First-principles data

tetragonal Rh2Pd2Be3Al in P4/mmm, No. 123 was studied in linear response in PBEsol, where its electron-phonon coupling λ equals 0.13.

Within DFT (r2SCAN), tetragonal NaLi2AsS4 in I-42m, No. 121 is found to have a net magnetic moment of 0.00 μB per atom.

Within DFT (r2SCAN), tetragonal MgHf2OsIr2 in P4/mmm, No. 123 is found to have a net magnetic moment of 0.00 μB per atom.

Within HSE06, of the electrons alone, at long wavelengths, M'-yttrium tantalate is found to have a birefringence of 0.083 and a refractive index of 2.018.

orthorhombic LaLuSe3 in Cmcm, No. 63 (temperature: 300) was studied in Boltzmann equation in r2SCAN+rVV10, where its mean lattice thermal conductivity in r2SCAN with dispersion forces at 300 K equals 2.50 W/(m K), its lattice thermal conductivity in its worst direction at 300 K by the Boltzmann equation in r2SCAN equals 1.84 W/(m K), its ratio of the best direction's lattice thermal conductivity to the worst's at 300 K by the Boltzmann equation in r2SCAN equals 1.86, its mean width of the phonons, as a share of their frequency, at 300 K by the Boltzmann equation in r2SCAN equals 1.4 % and its share of the lattice thermal conductivity that is tunnelling between modes at 300 K by the Boltzmann equation in r2SCAN equals 5 %.

Within r2SCAN+rVV10, rhombohedral La2Os2I in R-3m, No. 166 is found to have a formation energy of -0.66 eV per atom.

Within r2SCAN+rVV10, trigonal SrMn2Sb2 in P-3m1, No. 164 is found to have a density-of-states mass of the electrons of 2.13 mₑ, an electron mass in the lightest direction of 0.66 mₑ, an electron mass in the heaviest direction of 1.22 mₑ, an electrons' distance to the next band at their edge of 0.93 eV, a density-of-states mass of the holes of 0.83 mₑ and a hole mass in the lightest direction of 0.31 mₑ.

Within DFT (r2SCAN), Rb2LiScF6 in Fm-3m is found to have a volume of 14.3 Å³ per atom.

Within hybrid DFT (HSE06), monoclinic Cs2SrGeO4 in P21/m, No. 11 is found to have a calculated least direct gap of 5.00 eV.

cubic MgPtP in F-43m, No. 216 was studied in DFT (r2SCAN), where its volume equals 17.1 Å³ per atom.

rhombohedral NaRaF3 in R-3c, No. 167 was studied in r2SCAN+rVV10, where its net magnetic moment equals 0.00 μB per atom.

Within vdW-DF3-opt2, tetragonal indium oxybromide in P4/nmm, No. 129 is found to have a density of 5.98 g/cm³.

tetragonal LaOs2Ge2 in I4/mmm, No. 139 was studied in r2SCAN+rVV10, where its net magnetic moment equals 0.00 μB per atom.

Within DFT (r2SCAN), triclinic InGaS2 in P-1, No. 2 is found to have a volume of 23.7 Å³ per atom.

Within DFT (r2SCAN), monoclinic Sr2GaSn in C2/m, No. 12 is found to have a net magnetic moment of 0.00 μB per atom.

Within r2SCAN+rVV10, monoclinic HgCdSiTe4 in Pc, No. 7 is found to have a calculated band gap of 1.38 eV.

tetragonal LiGe in I41/a, No. 88 was studied in DFT (r2SCAN), where its net magnetic moment equals 0.00 μB per atom.

Within hybrid DFT (HSE06), monoclinic Li5AgAs2 in Pm, No. 6 is found to have a calculated least direct gap of 1.24 eV and a density of 4.05 g/cm³.

Within isotropic Eliashberg theory in PBEsol, cubic HfZr3 in Pm-3m, No. 221 is found to have a superconducting temperature by isotropic Eliashberg theory of 10.9 K.

GeSb2Se4 in R-3m was studied in r2SCAN+rVV10, where its volume equals 25.6 Å³ per atom.

Within HSE06, on the structure from r2SCAN, trigonal LiZnNb3O9 in P3c1, No. 158 is found to have an electronic permittivity in HSE06 of 4.85.

Within r2SCAN+rVV10, rhombohedral BaZnTh2N4 in R-3m, No. 166 is found to have a net magnetic moment of 0.10 μB per atom.

chalcopyrite AgFeSe2 (transition: Néel) was studied in r2SCAN+rVV10 fit to orders, where its mean-field Néel temperature by the fit to orders equals 1536 K and its Curie-Weiss temperature by the fit to orders equals -2047 K.

orthorhombic rubidium tetrathiotungstate in Pnma, No. 62 was studied in an optimally tuned hybrid (PBE-based), where its tuned share of exact exchange at short range equals 28.0 % and its spread of the Wannier function that it's tuned on equals 2.28 Å².

Tl2BiF5 in Fmm2 was studied in vdW-DF-cx, where its volume equals 19.9 Å³ per atom.

Within r2SCAN+rVV10, monoclinic Br3F in Cm, No. 8 is found to have a formation energy of -0.27 eV per atom.

orthorhombic SbI2F6 in Fmmm, No. 69 was studied in optB86b-vdW, where its formation energy equals -1.69 eV per atom.

Within hybrid DFT (HSE06), monoclinic potassium trichlorostannate in P21/m, No. 11 is found to have a calculated least direct gap of 3.69 eV.

monoclinic BaScBr5 in C2/c, No. 15 was studied in DD-r2SCANH with spin-orbit coupling, where its calculated band gap equals 4.78 eV.

Within DFT (r2SCAN), CoH2 in Fm-3m is found to have a formation energy of 0.15 eV per atom.

Within DFT (r2SCAN), TaSeS in R3m is found to have a width of the hyperbolic range of photon energy of 0.60 eV, a chroma C* of 12, a lightness L* of 50, a redness a* of 3, a yellowness b* of -11 and a least plasma energy over polarisations of 0.54 eV.

Within DFT (r2SCAN), YScIr2 in Fm-3m is found to have a formation energy of -0.93 eV per atom.